DFT results

compound & space group & method & result \\
\hline
GaTi2CO2 & R-3m & r2SCAN & calculated band gap 0.00 eV \\
NaBiTeS & No. 129 & r2SCAN+rVV10 & density 5.61 g/cm³; energy above competing phases 73 meV/atom; cohesive energy 3.01 eV/atom \\
ZrSiS4 & C2/m & r2SCAN & formation energy -1.22 eV per atom \\
Li$_{2}$CN$_{2}$ & No. 139 & HSE06 & calculated least direct gap 4.89 eV \\